Simulation summary

H at the grain boundary of a Σ3 (112)[1-10] symmetric tilt bicrystal of fcc Cu, GB solute coverage = 1.6 atoms nm⁻² | r2SCAN meta-GGA (remark: this method missed its lab check) | impurity segregation energy at its preferred segregation site, relative to its preferred site in bulk copper (negative if bound) -0.07 eV